Simulation summary

Compound  Case  Method  Remark  Result
zircon-type HfSiO4  V_Hf–Si_Hf, lowest-energy structure taken separately for each charge  r²SCAN  not checked against measurements  trap level Et − Ev (−/2−) 0.77 eV; rate of change with pressure of ET − EV for the (-1/-2) level 15 meV/GPa; shift per unit pressure of the (-1/-2) trap depth measured from the conduction band edge, EC − ET 9 meV/GPa
first-order saddle point on the gas-phase ligand-exchange pathway from SiCl2(CH2CH3)2 + Zn(C2H5)2 to SiCl(CH2CH3)3 + Zn(C2H5)Cl  singlet PES  ωB97X-D3(BJ)  -  d(Zn–Cl) of the forming bond 2.63 Å; Mayer bond order of the forming Zn-Cl bond 0.25
cubic diamond (C)  Sn_C–O_C, charge -1, spin 1/2, about C1 symmetry, nucleus: Sn with 1 O at 1.84 Å and 7 C at 1.92 to 2.56 Å, part of the defect, 2.52 Å from the atom with the most spin  HSE  the isotropic part lacks core polarization  a_iso(¹¹⁹Sn) 190 MHz; anisotropic ¹¹⁹Sn hyperfine coupling constant b (A∥ = a + 2b) -6.54 MHz
gas-phase dissociation SbMe2(OSiMe3) → SbMe(OSiMe3) + CH3  -  CCSD(T)//ωB97X-D3(BJ)  not checked against measurements  0 K bond dissociation energy 2.53 eV